* bare Cu(111) versus methylated amorphous SiO2 (SiOCH model) with 2.8 Si-CH3 per nm² and 1.4 OH per nm², initial uptake of bis(cyclopentadienyl)ruthenium after the inhibitor acetic acid (100 Pa; a layer with a one-molecule gap in each cell wherever it stays, which leaves SiOCH with none), p_precursor = 10 Pa: transition-state theory on optB88-vdW//r2SCAN+rVV10 (no better than guessing on published processes) (remark: r2SCAN+rVV10 missed its lab check on sticking probabilities; first steps on ideal surfaces, not a film's selectivity; one patch of a glass that a learned potential made; the slab may have a lower form; this approach missed its lab check on selectivity; uptake on Cu(111) is rough; uptake on SiOCH may be too low) log10[uptake rate on Cu(111) / uptake rate on SiOCH] at 150 °C -8.1, log10[uptake rate on Cu(111) / uptake rate on SiOCH] at 250 °C -7.4, log10[uptake rate on Cu(111) / uptake rate on SiOCH] at 350 °C -6.6